According to DFT-HSE06, interstitial H near the interface of nitrided SiO2 on 4H-SiC(11-20) (3.7 Å into the 4H-SiC from interface 1, bonded to 1 C + 1 Si at charge +1, bonded to 3 Si at charge -1) (remark: one site in one model; shallow levels aren't counted) has a stable charge with the Fermi level at the VBM of 4H-SiC of 1 e and a stable charge with the Fermi level at the CBM of 4H-SiC of -1 e.